PBEsol on r2SCAN geometries gives Al on the Mo site in Mo2N (dimolybdenum nitride) (I4_1/amd) (element-rich limits at μi = μi(pure element) or where a vacancy formation energy reaches zero, other compounds neglected) (remark: not checked against measurements; the host's order may not be its lowest; the perfect host can distort, which makes this less sure; may not be converged with the cell's size) a defect formation energy of dissolved Al, Mo-rich chemical potentials, bulk Al reference of -0.77 eV and a defect formation energy of dissolved Al, N-rich chemical potentials, bulk Al reference of -1.06 eV.